compound & case & method & remark & decadic logarithm of the rate coefficient in s⁻¹ for reaction out of the adsorbed state at 250 °C \\
\hline
amorphous HfO2 with 6.7 OH per nm² & reaction O-H* + HfCp(OMe)3 → O-Hf(C5H5)(OMe)2* + MeOH (HfCp(OMe)3 = (cyclopentadienyl)trimethoxohafnium) at a full inhibitor layer of bis(dimethylamino)dimethylsilane (bound by SiMe2(NMe2)2 + H* → SiC4H12N* + C2H7N; 1.7 per nm²), 1.19 nm² cell, gas at 10 Pa & transition-state theory on HSE06-D3(BJ)//r2SCAN+rVV10 & not checked against measurements; from a constrained structure, not a true saddle; includes a rearrangement of the surface; one patch of a glass that a learned potential made; the top may be a constrained point on the way into the layer; with estimated vibrations & 0.5 \\